DFT results

We ran DFT-HSE06 on Ru substituting for Al in rhombohedral LaAlO3 in R-3c (12.5% Ru) and found that its calculated gap between filled and empty levels is 2.182 eV, its net spin moment of the cell is 1 μB and its largest spin moment on one atom is 0.812 μB.